Simulation summary

Formula & Space group & Case & Theory & Remark & Result \\
\hline
In-Ga-Zn oxide (amorphous, 1:2:1 metal atomic ratio) & - & Ga atom (bonded to 4 O; 2.77 Å from the defect) at an O vacancy holding two H (charge +2; as one H on metal and a hydroxyl; the missing O was bonded to 2 Ga and 1 Zn; nearest metals Ga at 1.6 Å, Zn at 2.7 Å, Ga at 2.8 Å, Ga at 2.8 Å and Ga at 3.1 Å) & HSE06 on r2SCAN geometries & such values missed their lab check; a learned potential made the glass & gallium-71 quadrupolar coupling C_Q 28.9 MHz \\
CaTiO3–CaZrO3 perovskite superlattice with (111) orientation & - & 2 and 2 cation planes in turn, stress-free, space group Pc, pseudocubic axes a ≤ b ≤ c, single domain at 0 K and fixed strain & r2SCAN+rVV10 with PBEsol's Born charges and ε∞ & this method missed its lab check; r2SCAN+rVV10 overestimates undoped CaTiO3's permittivity & secant permittivity along the layer normal between ±1 MV/cm 66.6; field-induced polarisation at E = 1 MV/cm out of plane, stiffer polarity 5.74 μC/cm2; U_e at 1 MV/cm, field normal to the layers in the stiffer sense 2.84 J/cm³; polarization induced by 1 MV/cm normal to the layers, in the softer sense 5.87 μC/cm2; W_st at 1 MV/cm out of plane, in the softer sense 2.93 J/cm³ \\
single Rh adatom at an A step (with a square microfacet) of Al(111) & - & - & r2SCAN+rVV10 & this method missed its lab check on metal adatoms; one such structure, met by chance & ΔE_ads relative to the free atom, after incorporation into or rearrangement of the surface -7.361 eV \\
W adatom on the Si-terminated (112) surface of C11b WSi2 & - & top atoms shifted to the lowest form found in the cut's own cell & PBEsol + transition-state theory with r2SCAN vibrations & the same calculation in r2SCAN missed its lab check on pure metals' adatoms; its lowest form is W on Si's site plus Si adatom; a lower path may exist; may depend on the cell's size; this form of the face wouldn't be stable in equilibrium; may not be converged with the cell's size & common logarithm of the surface mass-transport product δD (cm³/s) for diffusion along [11-1] in stoichiometric material at 100 °C -61.2; common logarithm of the surface mass-transport product δD (cm³/s) for diffusion along [11-1] in stoichiometric material at 300 °C -42.4; common logarithm of the surface mass-transport product δD (cm³/s) for diffusion along [11-1] in stoichiometric material at 400 °C -37.2 \\
H-terminated Si0.5Ge0.5(100)-(2×1), one H per dimer atom, with added O at 6.5 nm⁻² & - & recoil ejection of SiHO2 from the surface, kick along the outward normal to the group SiHO2 as a whole with ligands that it shared with its neighbours, which has 1 Si-O, 1 O-Ge and 1 O-Si bonds to the surface and whose Si lies 1.21 Å below the highest atom, 1.22 nm² cell at 0 K & r2SCAN+rVV10 on r2SCAN geometries & not checked against measurements & E_removal (neutral SiHO2 to infinite separation, unrelaxed) 12.42 eV \\
zinc blende boron nitride & - & Cu substitutional on B, charge 0, spin 1, about C2v symmetry, nucleus: N with 3 B at 1.49 to 1.53 Å and 1 Cu at 1.79 Å, 1.79 Å from the atom with the most spin, mean of 2 alike & HSE06 & - & isotropic ¹⁴N hfcc 3.19 MHz; dipolar hyperfine coupling T of ¹⁴N (A∥ = A_iso + 2T) 3.48 MHz; e²Qq/h (¹⁴N) -1.53 MHz; EFG asymmetry (V_xx − V_yy)/V_zz 0.05; Voronoi spin population of the atom 0.129 electrons; s-orbital spin population in the atom's PAW sphere 0.004 electrons \\
amorphous Ga-Zn oxide (Ga:Zn = 5:1) & - & Ga atom (with a share of the trapped electrons; neighbours O at 1.87, 1.89 and 1.95 Å; nearest metal Ga at 2.39 Å; 4.68 Å from the defect) at interstitial H (charge -1; as a hydroxyl; nearest metals Ga at 2.4 Å, Zn at 2.5 Å, Zn at 2.5 Å, Ga at 2.6 Å and Ga at 2.7 Å) & r²SCAN & such values missed their lab check; a learned potential made the glass; metals trap two of the electrons; includes a lasting rearrangement of the glass; the sign means little, as η is near 1 & gallium-71 quadrupolar coupling C_Q 20.0 MHz; electric-field-gradient (EFG) asymmetry η 0.94 \\
OH-covered bixbyite In2O3(111), bridging OH site density 3.4 per nm² & - & reaction O-H* + O-InCl2* → (O)2InCl* + HCl (later ligand exchange; following O-H* + InCl3 → O-InCl2* + HCl; the grafted In is bonded to one O and one OH of the surface), 1.78 nm² cell & HSE06-D3(BJ)//r2SCAN+rVV10 & not checked against measurements & reaction energy with products at infinite separation 2.85 eV; reaction energy to separated products at the most favourable site found 2.44 eV; ΔE_r to the adsorbed product state, prior to desorption 2.37 eV; desorption energy E_des (gaseous product) 0.48 eV \\
the reaction CH2CHCHCH* + O* → CH2CHCCH* + OH* on Ir(100) & - & - & rev-vdW-DF2 & not checked against measurements & reaction energy at infinite separation of the adsorbed species -0.36 eV \\
Sn migration along the hcp Ru (11-22)[1-100] symmetric tilt GB & - & - & RPBE & the same calculation in r2SCAN missed its lab check & substitutional tin energy relative to the most stable tin state there 0.00 eV; energy of the Sn_Ru–V_Ru pair relative to the most stable Sn state there 1.65 eV \\
amorphous In-Zn-O with In:Zn = 1:2 & - & Zn atom (bonded to 4 O; 3.11 Å from the defect) at interstitial H (charge -1; as H on metal; nearest metals Zn at 1.6 Å, In at 2.2 Å, Zn at 2.4 Å, In at 3.1 Å and Zn at 3.1 Å) & HSE06 on r2SCAN geometries & such values missed their lab check; a learned potential made the glass; usually not the lowest form at this charge & nuclear quadrupole coupling constant C_Q of ⁶⁷Zn 25.7 MHz \\
amorphous phase of InGaZnO4 (270 K/ps quench) & - & O atom (bonded to 2 Ga and 1 Zn; 3.34 Å from the defect) at an O vacancy with one H 2.3 Å away (charge -1; as H on metal; the missing O was bonded to 2 In and 2 Zn; the metals nearest to the vacant site are Zn at 1.6 Å, In at 1.8 Å, Zn at 1.9 Å, In at 2.3 Å and Ga at 3.4 Å) & r²SCAN & such values missed their lab check; a learned potential made the glass; it may ionize in a larger cell; metals trap two of the electrons, and in HSE06 such forms are almost never as stable as charge +1 & NQCC C_Q for ¹⁷O 5.57 MHz; electric-field-gradient (EFG) asymmetry η 0.28 \\
bare Si(111), with adatoms and rest atoms (2×2) & - & C atom (in CH3AlCl; bonded to 3 H and Al) of reacted AlMe2Cl (split into CH3AlCl (on Si) and CH3 (on Si)), coverage 0.65 per nm² & r2SCAN ΔSCF on r2SCAN+rVV10 geometries & not checked against measurements; the real surface's full reconstruction is left out; other products may be lower & C 1s photoelectron binding-energy shift ΔE_b, taking C bonded to 3 H and Al in gaseous AlCl(CH3)2 as zero -1.39 eV; initial-state effect on the C 1s BE shift relative to the C atom bonded to 3 H and Al in AlMe2Cl vapor 0.30 eV; screening contribution to the C 1s CLS relative to gas-phase DMACl (C bonded to 3 H and Al) -1.69 eV \\
wurtzite aluminum nitride & P6_3mc & N vacancy defect paired with a S substitutional on N, charge -1, spin 1/2, about C1 symmetry, nucleus: Al with 2 N at 1.97 to 2.00 Å, 1 S at 2.33 Å and 1 Al at 2.45 Å, 2.81 Å from the atom with the most spin & HSE06 & the isotropic part lacks core polarization & smallest-magnitude principal value of the ²⁷Al hyperfine tensor -3.47 MHz; ²⁷Al principal hyperfine constant A_ii (middle in magnitude) -35.6 MHz; largest-magnitude principal value of the ²⁷Al hyperfine tensor -43.1 MHz \\
SiO2(101) (α-cristobalite, 4.9 single silanols/nm²) & - & reaction Y-O-H* + GaMe3 → Y-O-GaMe2* + CH4 (next cycle's ligand exchange; following O-H* + YCp3 → O-Y(C5H5)2* + CpH and then O-Y(C5H5)2* + H2O → O-Y(C5H5)(OH)* + CpH and then O-Y(C5H5)(OH)* + H2O → O-Y(OH)2* + CpH; the grafted Y is bonded to three O and one OH of the surface), 1.63 nm² cell & transition-state theory on RPBE//r2SCAN+rVV10 & r2SCAN+rVV10 missed its lab check on barriers; a surface group had already gained or lost an atom, unlike in the equation; the starting fragment isn't quite the equation's & base-10 logarithm of the forward reaction rate (s⁻¹ per vacant site) for the gaseous reactant at 1 Torr and 200 °C -7.9; base-10 logarithm of the forward reaction rate (s⁻¹ per vacant site) for the gaseous reactant at 1 Torr and 300 °C -6.5; base-10 logarithm of the forward reaction rate (s⁻¹ per vacant site) for the gaseous reactant at 1 Torr and 400 °C -5.5; log10 of the rate constant (s⁻¹) for reaction from the adsorbed state at 100 °C -1.1; log10 of the rate constant (s⁻¹) for reaction from the adsorbed state at 200 °C 2.0; log10 of the rate constant (s⁻¹) for reaction from the adsorbed state at 300 °C 4.0 \\
clean (110) surface of GaAs & - & reaction AsH3(g) → AsH2* + H* (dissociative adsorption; AsH2 goes to the Ga atom and H to the Sb atom) at two bonded surface atoms (bare Ga and bare Sb), 1.35 nm² cell & rev-vdW-DF2//r2SCAN+rVV10 & r2SCAN+rVV10 missed its lab check on barriers & E_a (relative to the adsorbed state) 1.01 eV; energy of the transition state above the separated reactants 0.51 eV; activation energy of the reverse reaction 0.52 eV \\